First-principles data

barium hexafluoroiridate(IV) (BaIrF6) [R-3m, #166] | r2SCAN (remark: without LO-TO splitting) | ω_max(Γ) 623 cm-1
ordered In0.25Ga0.5Al0.25Sb0.5As0.5 [Cm, #8], -3% strain along the [001] axis, no transverse cell relaxation | HSE06 (remark: without LO-TO splitting) | ω_max(Γ) 359 cm-1
CdCo2P2 [I4/mmm, #139], +0.75% isotropic strain within the (100) plane | r2SCAN (remark: without LO-TO splitting) | ω_max(Γ) 445 cm-1
magnesium boron nitride (Mg3BN3) [P4/mmm, #123] | PBEsol (remark: without LO-TO splitting) | ω_max(Γ) 1741 cm-1
Re3Si4 [I4/mmm] | PBEsol (remark: without LO-TO splitting) | ω_max(Γ) 434 cm-1
TiNb3Mo2C3 [P3m1, #156] | MACE-MPA-0 (machine-learned potential) (remark: without LO-TO splitting) | ω_max(Γ) 541 cm-1
ordered CuIn0.5Ga0.5Te2 [I-42m, #121], (001)-plane biaxial strain: +1.5%, cell clamped out of plane | PBEsol (remark: without LO-TO splitting) | ω_max(Γ) 203 cm-1
NaFe2IO6 [R3, #146] | SevenNet-0 (machine-learned potential) (remark: without LO-TO splitting) | ω_max(Γ) 630 cm-1
ordered AgAlS0.5Se1.5 [C2, #5] | PBEsol (remark: without LO-TO splitting) | ω_max(Γ) 411 cm-1
ZrRhNiCu [Pmmm, #47] | PBEsol (remark: without LO-TO splitting) | ω_max(Γ) 243 cm-1
MgAg2Al2 [C2/m, #12], at 4.5 gigapascals | PET-OMat-S (machine-learned potential) (remark: without LO-TO splitting) | ω_max(Γ) 366 cm-1
ZrS3 [P21/m], +2% uniaxial strain along [100], other dimensions held | rVV10 (remark: without LO-TO splitting) | ω_max(Γ) 498 cm-1 [experiment: unstrained ZrS3 (P21/m): highest zone-centre phonon 529 cm⁻¹ (298 K, Ag mode, Raman)]
ScSeF [C2/m, #12], (001)-plane biaxial strain: +2.25%, cell clamped out of plane | r2SCAN+D3(BJ) (remark: without LO-TO splitting) | ω_max(Γ) 365 cm-1
ordered Si0.5Sn0.5O2 [P21/c, #14] | PET-OMAD-S (machine-learned potential) (remark: without LO-TO splitting) | ω_max(Γ) 818 cm-1
Fr2AgAsCl6 [Fm-3m, #225], -2.4% isotropic strain within the (001) plane | r2SCAN (remark: without LO-TO splitting) | ω_max(Γ) 272 cm-1
bismuth tetratitanate (Bi2Ti4O11) [C2/m, #12], +1% isotropic strain within the (001) plane | r2SCAN (remark: without LO-TO splitting) | ω_max(Γ) 893 cm-1
Ba2CaRuS6 [I4/m, #87] | PBEsol (remark: without LO-TO splitting) | ω_max(Γ) 371 cm-1
Mg3Cd2ZnS6 [P-4m2, #115] | PBEsol (remark: without LO-TO splitting) | ω_max(Γ) 394 cm-1
MgTiCu2 [P4/mmm, #123] | PBEsol (remark: without LO-TO splitting) | ω_max(Γ) 279 cm-1
Mn2CoGe [F-43m, #216], -1% isotropic strain within the (001) plane | PET-OMat-S (machine-learned potential) (remark: without LO-TO splitting) | ω_max(Γ) 263 cm-1
strontium metaphosphate (SrP2O6) [C2/m, #12] | r2SCAN (remark: without LO-TO splitting) | ω_max(Γ) 1026 cm-1
Sc2MnOs2Sn [P-3m1, #164] | MACE-MPA-0 (machine-learned potential) (remark: without LO-TO splitting) | ω_max(Γ) 232 cm-1
TiRhCuSn [F-43m, #216] | HSE06 (remark: without LO-TO splitting) | ω_max(Γ) 218 cm-1
Pb2AlTaO6 [Fm-3m, #225] | SevenNet-0 (machine-learned potential) (remark: without LO-TO splitting) | ω_max(Γ) 811 cm-1
Al3B2As5 [Imm2], +3% biaxial strain in the (100) plane, other dimensions held | r2SCAN (remark: without LO-TO splitting) | ω_max(Γ) 560 cm-1
Hg4Zn2S3Se3 [P3m1], -1.5% biaxial strain in the (0001) plane | PBEsol (remark: without LO-TO splitting) | ω_max(Γ) 320 cm-1
Zr2Zn3Ga [Pmm2, #25] | r2SCAN (remark: without LO-TO splitting) | ω_max(Γ) 261 cm-1
Ag2NiGeS4 [I-4, #82] | PET-OMat-S (machine-learned potential) (remark: without LO-TO splitting) | ω_max(Γ) 327 cm-1
ordered Hf0.5Zr0.5TiP [I4mm, #107] | PET-OMat-S (machine-learned potential) (remark: without LO-TO splitting) | ω_max(Γ) 373 cm-1
Ta4Pt [Fmmm, #69] | r2SCAN (remark: without LO-TO splitting) | ω_max(Γ) 173 cm-1
MgYAlSi2 [P3m1] | PBEsol (remark: without LO-TO splitting) | ω_max(Γ) 366 cm-1
Mg2Cu3As [R-3m] | SevenNet-0 (machine-learned potential) (remark: without LO-TO splitting) | ω_max(Γ) 259 cm-1